Simulation summary

BaLaNiAsO₆ (Cm) by CHGNet 0.3.0 (machine-learned potential) (remark: without LO-TO splitting) → highest Γ-point phonon frequency 643 cm-1
Zn₃Se₂Te (I4̄m2), +3% uniaxial strain along [100] by GGA-PBEsol → hole effective mass m_h* harmonically averaged over directions 0.198 m0, optical transition energy (median) 4.812 eV, E_strain 4.578 meV atom⁻¹, uniaxial stress σ (positive in tension) 2.076 GPa